Simulation summary

## O2Si in #12, As substituting for Si (site 1 of 3), 1 in every 12 substituted
Hartree-Fock results
M_tot per cell: 1 μB
largest local spin magnetic moment μ_spin: 0.266 μB